* HfZrO4 in Pc, Ga on Hf's site next to a vacancy of O, polar orthorhombic phase, Hf and Zr in alternate (001) planes, charge -1, on the O site with 2 Hf at 2.04 to 2.14 Å and 1 Zr at 2.17 Å: DFT (r2SCAN) (remark: such values missed their lab check) O 1s initial-state CLS (binding-energy scale, perfect-crystal reference) of one atom at a distance of 3.0 Å from the defect centre 0.19 eV, O 1s binding energy shift from the defect-free crystal in the initial-state approximation, for one atom 3.2 Å from the defect centre (lower value of 2 site types at this distance) -0.10 eV, initial-state ΔEB(O 1s) w.r.t. perfect crystal (one atom at r = 3.2 Å from defect center, higher-valued of 2 site types at this r) 0.00 eV, O 1s initial-state CLS (binding-energy scale, perfect-crystal reference) of one atom at a distance of 3.3 Å from the defect centre -0.09 eV, O 1s binding energy shift from the defect-free crystal in the initial-state approximation, for one atom 3.4 Å from the defect centre (lower value of 2 site types at this distance) -0.79 eV, initial-state ΔEB(O 1s) w.r.t. perfect crystal (one atom at r = 3.4 Å from defect center, higher-valued of 2 site types at this r) -0.04 eV
* quartz (silica) in P3221, F–F complex (F_i–F_O), charge state 0: DFT (r2SCAN) (remark: such values missed their lab check) initial-state ΔEB(O 1s) w.r.t. perfect crystal (one atom at r = 3.7 Å from defect center, higher-valued of 2 site types at this r) -0.14 eV, O 1s binding energy shift from the defect-free crystal in the initial-state approximation, for one atom 4.2 Å from the defect centre (lower value of 2 site types at this distance) -0.22 eV, initial-state ΔEB(O 1s) w.r.t. perfect crystal (one atom at r = 4.2 Å from defect center, higher-valued of 2 site types at this r) 0.18 eV, O 1s initial-state CLS (binding-energy scale, perfect-crystal reference) of one atom at a distance of 4.4 Å from the defect centre 0.09 eV, O 1s initial-state CLS (binding-energy scale, perfect-crystal reference) of one atom at a distance of 4.5 Å from the defect centre -0.15 eV
* m-hafnium oxide, H–Si complex (H_i–Si_Hf), charge state +1: DFT (r2SCAN) (remark: such values missed their lab check) O 1s initial-state CLS (binding-energy scale, perfect-crystal reference) of one atom at a distance of 1.2 Å from the defect centre 0.83 eV, O 1s initial-state CLS (binding-energy scale, perfect-crystal reference) of one atom at a distance of 1.9 Å from the defect centre 0.91 eV, mean initial-state O 1s binding energy shift of 2 atoms at 2.2 Å from the defect centre, relative to the pristine crystal 0.81 eV, O 1s initial-state CLS (binding-energy scale, perfect-crystal reference) of one atom at a distance of 2.5 Å from the defect centre -0.35 eV, O 1s initial-state CLS (binding-energy scale, perfect-crystal reference) of one atom at a distance of 2.6 Å from the defect centre 0.90 eV, O 1s initial-state CLS (binding-energy scale, perfect-crystal reference) of one atom at a distance of 2.7 Å from the defect centre -0.43 eV
* monoclinic ZrO2 in P21/c, Ge on Zr's site, charge 0: DFT (r2SCAN) (remark: such values missed their lab check) mean initial-state O 1s binding energy shift of 4 atoms at 1.9 Å from the defect centre, relative to the pristine crystal 0.20 eV, O 1s initial-state CLS (binding-energy scale, perfect-crystal reference) of one atom at a distance of 2.0 Å from the defect centre 0.12 eV, O 1s initial-state CLS (binding-energy scale, perfect-crystal reference) of one atom at a distance of 2.2 Å from the defect centre -0.02 eV, O 1s initial-state CLS (binding-energy scale, perfect-crystal reference) of one atom at a distance of 2.9 Å from the defect centre -0.66 eV, O 1s initial-state CLS (binding-energy scale, perfect-crystal reference) of one atom at a distance of 3.6 Å from the defect centre -0.04 eV, O 1s initial-state CLS (binding-energy scale, perfect-crystal reference) of one atom at a distance of 3.7 Å from the defect centre 0.03 eV
* monoclinic IGZO in P2/m, O–Al complex (O_i–Al_Ga), ordered rows of gallium and zinc, defect charge +2: DFT (r2SCAN) (remark: such values missed their lab check) O 1s initial-state CLS (binding-energy scale, perfect-crystal reference) of one atom at a distance of 3.3 Å from the defect centre 0.48 eV, O 1s initial-state CLS (binding-energy scale, perfect-crystal reference) of one atom at a distance of 3.4 Å from the defect centre 0.34 eV, O 1s initial-state CLS (binding-energy scale, perfect-crystal reference) of one atom at a distance of 3.5 Å from the defect centre 0.46 eV, O 1s initial-state CLS (binding-energy scale, perfect-crystal reference) of one atom at a distance of 3.7 Å from the defect centre 0.68 eV, O 1s initial-state CLS (binding-energy scale, perfect-crystal reference) of one atom at a distance of 3.9 Å from the defect centre 0.99 eV, O 1s initial-state CLS (binding-energy scale, perfect-crystal reference) of one atom at a distance of 4.0 Å from the defect centre 1.02 eV
* α-alumina in R-3c, vacancy–Cl complex (V_Al–Cl_O), charge state -2: DFT (r2SCAN) (remark: such values missed their lab check) O 1s binding energy shift from the defect-free crystal in the initial-state approximation, for one atom 3.1 Å from the defect centre (lower value of 2 site types at this distance) -0.65 eV, initial-state ΔEB(O 1s) w.r.t. perfect crystal (one atom at r = 3.1 Å from defect center, higher-valued of 2 site types at this r) -0.59 eV
* bixbyite In2O3 in Ia-3, F on O's site next to a vacancy of O, charge +1: DFT (r2SCAN) (remark: such values missed their lab check) O 1s initial-state CLS (binding-energy scale, perfect-crystal reference) of one atom at a distance of 2.1 Å from the defect centre 0.80 eV, O 1s initial-state CLS (binding-energy scale, perfect-crystal reference) of one atom at a distance of 3.0 Å from the defect centre 0.42 eV, O 1s binding energy shift from the defect-free crystal in the initial-state approximation, for one atom 3.2 Å from the defect centre (lower value of 2 site types at this distance) 0.58 eV, initial-state ΔEB(O 1s) w.r.t. perfect crystal (one atom at r = 3.2 Å from defect center, higher-valued of 2 site types at this r) 0.69 eV, O 1s initial-state CLS (binding-energy scale, perfect-crystal reference) of one atom at a distance of 3.4 Å from the defect centre 0.37 eV, O 1s initial-state CLS (binding-energy scale, perfect-crystal reference) of one atom at a distance of 4.0 Å from the defect centre 0.53 eV
* tetragonal zirconium silicate in I41/amd, vacancy on the Zr sublattice (V_Zr), charge state -4: DFT (r2SCAN) (remark: such values missed their lab check) mean initial-state O 1s binding energy shift of 4 atoms at 2.2 Å from the defect centre, relative to the pristine crystal -2.25 eV, mean initial-state O 1s binding energy shift of 4 atoms at 2.5 Å from the defect centre, relative to the pristine crystal -2.00 eV
* β-Ga2O3 in C2/m, Mg on Ga's site next to interstitial H, charge 0, on the Ga site with 6 O at 1.94 to 2.07 Å: DFT (r2SCAN) (remark: such values missed their lab check) O 1s initial-state CLS (binding-energy scale, perfect-crystal reference) of one atom at a distance of 3.3 Å from the defect centre 0.30 eV, O 1s initial-state CLS (binding-energy scale, perfect-crystal reference) of one atom at a distance of 3.4 Å from the defect centre -0.47 eV, O 1s initial-state CLS (binding-energy scale, perfect-crystal reference) of one atom at a distance of 3.6 Å from the defect centre 0.15 eV
* zinc oxide, Sn replacing Zn (Sn_Zn), charge state +2: DFT (r2SCAN) (remark: such values missed their lab check) mean initial-state O 1s binding energy shift of 4 atoms at 2.0 Å from the defect centre, relative to the pristine crystal 1.91 eV, O 1s initial-state CLS (binding-energy scale, perfect-crystal reference) of one atom at a distance of 3.1 Å from the defect centre 1.05 eV